Crystal & Functional & Intramolecular Zr–Cl bond length of the adsorbed species [Å] \\
\hline
Zr(cyclo[CCHCHCHCH])Cl3 adsorbed on Al-terminated D023-ZrAl3(110) & rev-vdW-DF2 & 2.64 \\